Q: What does HSE06 give for LuMo6Se8 (R-3) (r2SCAN structure)?
A: The mean Fermi velocity is 1.74 ×10⁵ m/s.

Task: estimate the r²SCAN + T-matrix and Boltzmann transport result for a Fe dopant on an In site (FeIn) in bixbyite indium sesquioxide (S6-symmetric In site, charge +2, 3 unpaired electrons, no free-carrier scattering, 1e20 defects/cm³) (remark: this method missed its lab check on dopants that give free carriers; the defect's scattering is probably a little low; leaves out scattering by the defect's spin or reorientation; the change in the bonds probably reaches beyond the atoms calculated).
Answer: lattice thermal conductivity at 300 K (with only the defect's force-constant change) 12.1 W/(m K)

Task: estimate the PBE0-D3(BJ)//ωB97X-D3(BJ) result for gaseous TiCp⁻ (triplet, anion of: (cyclopentadienyl)titanium) (remark: the singlet is spin-contaminated, so the true gap is probably about twice this; a ground state's spin is unsure).
Answer: electronic energy of the singlet relative to the triplet 0.33 eV

Task: estimate the r²SCAN+rVV10//rev-vdW-DF2 result for CH3NH2(ads) → CH3(ads) + NH2(ads) on Al3Ti(110) with Al termination (remark: the same calculation in rev-vdW-DF2 missed its lab check; may include the slab's own magnetism).
Answer: activation barrier from the adsorbed reactant 1.88 eV and energy of the transition state relative to the gas-phase reactant 0.73 eV